strained cells' levels (r2SCAN, without spin-orbit coupling) run on monoclinic KBaBiUO7 in P2_1/m finished: electrons' deformation potential = 1.0 eV
HSEsol run on monoclinic LaTaO4 (lanthanum tantalate) in C2/c finished: calculated band gap = 5.58 eV
r2SCAN+rVV10 run on Po2Te3 in R-3m finished: bulk modulus = 52 GPa
r2SCAN+rVV10 run on orthorhombic PbAs2Te4 in Pnma finished: net magnetic moment = 0.00 μB per atom
r2SCAN+rVV10 run on cubic Na3Li3Sb2F12(211) surface in Ia-3d finished: surface energy = 0.33 J/m²
Boltzmann equation in PET-MAD, on a structure that the potential relaxed and DFT didn't run on monoclinic LaSeS in P2_1/c, temperature: 300 finished: mean lattice thermal conductivity at 300 K by the Boltzmann equation in a learned potential = 2.32 W/(m K), lattice thermal conductivity in its best direction at 300 K by the Boltzmann equation in a learned potential = 2.50 W/(m K), lattice thermal conductivity in its worst direction at 300 K by the Boltzmann equation in a learned potential = 2.18 W/(m K), ratio of the best direction's lattice thermal conductivity to the worst's at 300 K by the Boltzmann equation in a learned potential = 1.15, mean lattice thermal conductivity with one isotope of each element at 300 K by the Boltzmann equation in a learned potential = 2.34 W/(m K), mean width of the phonons, as a share of their frequency, at 300 K by the Boltzmann equation in a learned potential = 1.78 %
r2SCAN run on tetragonal NdPdSb2 in P4/nmm finished: density = 8.22 g/cm³, energy above competing phases = 20 meV/atom, states at Fermi level = 0.61 per eV per atom
r2SCAN run on triclinic CaZrTa2O2N4 in P1 finished: net magnetic moment = 0.00 μB per atom